Simulation summary

Compound & Symmetry & Case & Method & Remark & Result \\
\hline
cubic ordered In$_{0.25}$Al$_{0.75}$P & P$\bar{4}$3m & Zn incorporated on the Al sublattice (ZnAl), an ordered alloy & r2SCAN with HSE06 band edges & may be too deep; a charge may not be stable; the host's gap may be too narrow; only probably shallow; this method missed its lab check & (0/-) level relative to the valence band maximum 0.20 eV; (0/-) level's depth below the conduction band minimum 2.20 eV \\
the reaction MoH2Cp2* → MoH2(Cp)* + (Cp)* on Si-terminated Mo5Si3(110) & - & - & rev-vdW-DF2 & the saddle has no imaginary mode on a rigid slab; DFT didn't follow the whole path & Mo-C bond length in the transition state (breaking bond) 2.66 angstrom; net Bader charge of the adsorbate at the transition state -0.29 e; change in forward activation energy on including zero-point energy -0.11 eV \\
CuAu-ordered Ga$_{0.5}$Al$_{0.5}$As & P$\bar{4}$m2 & Sr incorporated on the Al sublattice (SrAl), an ordered alloy & HSE06 & a further charge may be stable; not checked against measurements & q$_{max}$ (stable charge states) 0.00 e; lowest charge state that is stable -1 e \\
polar orthorhombic HfO$_2$ (space group 29) with cation-site Lu at 6.25% and compensating O vacancies on 1.56% of the O sublattice & - & (001) film at -2% biaxial strain, one quasi-random Hf30Lu2O63 cell, uniform polarization reversal with oxygen crossing the cation planes, through Pbcm & LDA & the same calculation in r2SCAN+rVV10 missed its lab check; real films switch at far lower fields & intrinsic coercive field for forward switching, from the steepest slope of the energy path 22.1 MV/cm; theoretical intrinsic coercivity from the steepest slope of the polarization-reversal path, backward 21.4 MV/cm \\
reaction AlCpCl2* → AlCl2* + (Cp)* on Al/Cu-terminated η2-CuAl(001) (axes b < c < a) & - & - & harmonic transition-state theory on rev-vdW-DF2 & this method missed its lab check on barriers & log10 of the rate constant of the forward reaction in s⁻¹ at 200 °C 5.5; log10 of the rate constant of the forward reaction in s⁻¹ at 300 °C 6.8; log10 of the rate constant of the forward reaction in s⁻¹ at 400 °C 7.7; lg(k$_{rev}$/s⁻¹) at 300 °C, site-normalised, unit coverages 7.4; log10 of the reactive uptake coefficient per gas-surface collision at T = 300 °C 0.0 \\
β-Si$_3$N$_4$(0001) surface terminated with 6.0 NH$_2$ and 6.0 NH per nm² & - & band of the wag of NH2 bonded to Hf (mixed with the torsion of NH2 bonded to Hf; the higher in wavenumber of 2 such; one mode per cell) at the reacting site after the step N-Hf(NH2)(NMe2)2* + NH3 → N-Hf(NH2)2(NMe2)* + HNMe2 (earlier: Hf(NMe2)4 binds at N-H and loses NMe2 as HNMe2, then NH3 replaces the grafted group's NMe2 with NH2, releasing HNMe2), 1.5 nm² cell & rev-vdW-DF2 & such values missed their lab check in r2SCAN+rVV10; the product may have lower forms & harmonic vibrational wavenumber ν̃ 406 cm-1 \\
conversion of 5 gaseous Ti(N(CH$_3$)$_2$)4 and 3 gaseous Si$_2$H$_6$ into solid Ti$_5$Si$_3$, 20 gaseous CH$_3$NCH$_2$, 13 gaseous H$_2$ and 3 gaseous SiH$_4$ & - & - & CCSD(T) with measured sublimation enthalpies and rev-vdW-DF2's formation energy of the solid & - & reaction enthalpy ΔH at T = 298 K 22.31 eV \\
diamond-cubic Ge & Fd-3m & As on Ge's site next to a vacancy of Ge, net spin 1 μB at charge -2 and 0 μB at charge -3 & DD-r2SCAN & less sure for a partly filled level; depends on the cell's size; from an extrapolated curve; such barriers missed their lab check, and real ones can be far lower & classical barrier to hole trapping by the defect in charge state -3, from configuration-coordinate curves 1.99 eV \\